Calculated properties

At the ωB97M-V/SMD//B3LYP-D4 level, the second transition state in the aqueous cleavage of the Si-C bond of Si(OH)3-C2H5 (a cluster model of a low-k film, as made or after a plasma) by HF (3 further explicit waters, etchant at 1 mol/L, associative path; at this point: Si-C breaks and H transfer) shows a Si(central)–C(leaving) Wiberg index of 0.41, an IAO partial charge of the central Si of 1.87 e and an intrinsic atomic orbital (IAO) charge of the departing carbon of -0.73 e.